Computed values

m-HfO₂, Ba at the Hf position next to Ba at the Hf position, charge -1, spin 1/2, about C1 symmetry, nucleus: Hf with 7 O at 2.03 to 2.23 Å, 6.57 Å from the atom with the most spin by r2SCAN on HSE06 geometries (remark: this charge is never the stable one) => Voronoi spin population of the atom 0.001 electrons